| compound | system | functional | remark | length of the shortest adsorbate-to-surface C-Y bond [Å] | length of the shortest adsorbate-to-surface F-Y bond [Å] | length of the shortest adsorbate-to-surface O-Y bond [Å] | length of the shortest adsorbate-to-surface C-O bond [Å] | largest change in carbon-carbon bond length on adsorption [Å] | largest change in carbon-oxygen bond length on adsorption [Å] |
|---|---|---|---|---|---|---|---|---|---|
| hexafluoroacetylacetone (enol) adsorbed on fluorinated bixbyite Y2O3(111), with 3.1 bridging F per nm² | molecular adsorption, coverage 0.52 nm⁻² | r²SCAN+rVV10 | at best metastable, as a reacted form is lower in r2SCAN+rVV10 | 2.71 | 2.49 | 2.42 | 1.41 | 0.147 | 0.109 |